First-principles data

Crystal	Symmetry	Functional	Remark	Result
Ba₂CaBiO₅	Cmc2₁	r2SCAN meta-GGA	-	Re εr at 633 nm wavelength 3.8; imaginary part of the relative permittivity at 633 nm 0.47
Cu₃ZnGa	Cmcm	r2SCAN meta-GGA	-	colour parameter L* 85; CIELAB red-green coordinate a* 7; colour coordinate b* 13; CIELAB chroma C* 15
LaZnAlGe2	P3m1	r2SCAN meta-GGA	metallic, and in good metals electrons carry most of the heat	Pugh's ratio B/G 2.04; speed of longitudinal sound waves 4.65 km/s; transverse speed of sound 2.53 km/s; Debye sound velocity vD 2.83 km/s; Debye temperature (ΘD) 299 K; minimum lattice thermal conductivity 0.68 W/(m K)
Rh₅Sb	Cmmm	r2SCAN meta-GGA	-	ε2 at 3 eV excluding the intraband (Drude) term 19; ε2 at 5 eV excluding the intraband (Drude) term 6.4
YCdIO₆	P3̄1c	r2SCAN meta-GGA	-	r2SCAN band gap before spin-orbit correction 2.29 eV
W₂Ru₅SiB₂	P4/mbm	r2SCAN meta-GGA	-	ε2 at 3 eV excluding the intraband (Drude) term 22; ε2 at 5 eV excluding the intraband (Drude) term 16
Cs₂LiVS₄	Fddd	r2SCAN + spin-orbit coupling	-	valence-band spin splitting 0.00 meV; valence-band spin-splitting constant 0.00 eV Å; spin splitting of the conduction band 0.00 meV; spin-splitting strength α in the conduction band 0.00 eV Å
LaRu₂CP	Cmcm	r2SCAN meta-GGA	-	unscreened Drude ħω_p 3.13 eV; minimum unscreened ħω_p over polarizations 2.20 eV; lowest-energy plasmon 16.11 eV; fraction of incident sunlight absorbed by an opaque specimen 47 %; luminous transmittance of a 10 nm thick film 24 %; spectral width of the hyperbolic regime 0.00 eV